First-principles data

r2SCAN+U run on NiO (space group Fm-3m) (remark: with HSE06's ε∞) finished: frequency of the highest optical mode at Γ with LO–TO splitting = 593 1/cm, ω_LO(Γ) = 593 1/cm [experiment: zone-centre LO phonon = 580 cm⁻¹ (298 K, green NiO, infrared)]
r2SCAN run on geikielite (MgTiO3) (space group R-3) finished: frequency of the highest optical mode at Γ with LO–TO splitting = 813 1/cm
optB86b-vdW run on Be (space group P63/mmc) (remark: the same as without the splitting, since it has no polar mode) finished: frequency of the highest optical mode at Γ with LO–TO splitting = 694 1/cm
PBE+U run on scheelite-type CaMoO4 (space group I41/a) finished: frequency of the highest optical mode at Γ with LO–TO splitting = 884 1/cm
r2SCAN+D3 run on 1T-ZrS2 finished: frequency of the highest optical mode at Γ with LO–TO splitting = 351 1/cm
HSEsol run on bromargyrite (AgBr) finished: frequency of the highest optical mode at Γ with LO–TO splitting = 130 1/cm, ω_LO(Γ) = 130 1/cm [experiment: zone-centre LO phonon = 139 cm⁻¹]
r2SCAN-L run on Nb2CAs MAX phase (remark: the same as without the splitting, since it is a metal in r²SCAN-L) finished: frequency of the highest optical mode at Γ with LO–TO splitting = 588 1/cm
B3LYP run on alpha-KHF2 finished: frequency of the highest optical mode at Γ with LO–TO splitting = 1665 1/cm